Calculated properties

InGaZnO4 in the amorphous phase, O atom (of a hydroxyl; neighbours Ga at 1.86 Å (which has 4 O), Zn at 2.04 Å (4 O), Zn at 2.48 Å (5 O); H at 0.985 Å; 0.99 Å from the defect) at interstitial H (charge +1; as a hydroxyl; nearest metals Zn at 2.3 Å, Ga at 2.5 Å, Zn at 2.6 Å, Ga at 2.7 Å and Zn at 3.4 Å) by r2SCAN ΔSCF (remark: a learned potential made the glass; without the cell's charged background, about 0.2 eV higher per unit of positive charge) → core-level O 1s binding-energy shift (relative to its element's mean in the defect-free film) 1.51 eV
alpha-quartz SiO2 (P3221), Hf on Si's site next to interstitial F, charge -1, atom: O with 1 Si at 1.58 Å and 1 Hf at 1.97 Å, 2.0 Å from the defect by HSE06 ΔSCF on r2SCAN geometries (remark: such values missed their lab check) → core-level O 1s binding-energy shift (relative to the perfect crystal) -2.53 eV